Calculated properties

compound	system	functional	remark	result
gas-phase reaction Al(Me-amd)3 → Al(Me-amd)2 + Me-amd	Me-amd: N,N'-dimethylacetamidinato	a collision-limit estimate on ωB97M(2)//PBE0-D3(BJ)	not checked against measurements	log10 of an upper bound on the high-pressure rate constant in s⁻¹ at 200 °C -30.3; log10 of an upper bound on the high-pressure rate constant in s⁻¹ at 300 °C -21.3; log10 of an upper bound on the high-pressure rate constant in s⁻¹ at 400 °C -14.9
the gas-phase reaction Zr(tBu)(OMe)3 → Zr(OMe)3 + tBu	-	a collision-limit estimate on ωB97M-V//PBE0-D3(BJ)	not checked against measurements	log10 of an upper bound on the high-pressure rate constant in s⁻¹ at 300 °C -2.6; log10 of an upper bound on the high-pressure rate constant in s⁻¹ at 400 °C 0.8
gas-phase reaction [InMe2(OtBu)]2 → 2 InMe2(OtBu)	-	a collision-limit estimate on ωB97M-V//PBE0-D3(BJ)	not checked against measurements	log10 of an upper bound on the high-pressure rate constant in s⁻¹ at 200 °C -4.2; log10 of an upper bound on the high-pressure rate constant in s⁻¹ at 300 °C 0.0; log10 of an upper bound on the high-pressure rate constant in s⁻¹ at 400 °C 3.0
gas-phase reaction AlMe2(SiCl3) → AlMe2 + SiCl3	-	a collision-limit estimate on PBE0-D3(BJ)	not checked against measurements	log10 of an upper bound on the high-pressure rate constant in s⁻¹ at 200 °C -14.3; log10 of an upper bound on the high-pressure rate constant in s⁻¹ at 300 °C -8.5; log10 of an upper bound on the high-pressure rate constant in s⁻¹ at 400 °C -4.5
gas-phase reaction AlH3(py) → AlH3 + pyridine	py: pyridine	a collision-limit estimate on ωB97M(2)//PBE0-D3(BJ)	not checked against measurements	log10 of an upper bound on the high-pressure rate constant in s⁻¹ at 200 °C 3.3; log10 of an upper bound on the high-pressure rate constant in s⁻¹ at 300 °C 5.7; log10 of an upper bound on the high-pressure rate constant in s⁻¹ at 400 °C 7.4
the gas-phase reaction Cu(OAc)2 → Cu(OAc) + OAc	-	a collision-limit estimate on CCSD(T)//PBE0-D3(BJ)	not checked against measurements; the program warned about an electronic state	log10 of an upper bound on the high-pressure rate constant in s⁻¹ at 200 °C -20.7; log10 of an upper bound on the high-pressure rate constant in s⁻¹ at 300 °C -13.7; log10 of an upper bound on the high-pressure rate constant in s⁻¹ at 400 °C -8.7
gas-phase reaction Mn(CO)4 → Mn(CO)3 + CO	-	a collision-limit estimate on CCSD(T)//PBE0-D3(BJ)	not checked against measurements; a ground state's spin is unsure; a large T1 diagnostic; the program warned about an electronic state	log10 of an upper bound on the high-pressure rate constant in s⁻¹ at 200 °C -75.4; log10 of an upper bound on the high-pressure rate constant in s⁻¹ at 300 °C -58.9; log10 of an upper bound on the high-pressure rate constant in s⁻¹ at 400 °C -47.2
gas-phase reaction Hf(tBu)(OMe)3 → Hf(OMe)3 + tBu	-	a collision-limit estimate on CCSD(T)//PBE0-D3(BJ)	not checked against measurements	log10 of an upper bound on the high-pressure rate constant in s⁻¹ at 200 °C -9.9; log10 of an upper bound on the high-pressure rate constant in s⁻¹ at 300 °C -4.6; log10 of an upper bound on the high-pressure rate constant in s⁻¹ at 400 °C -0.8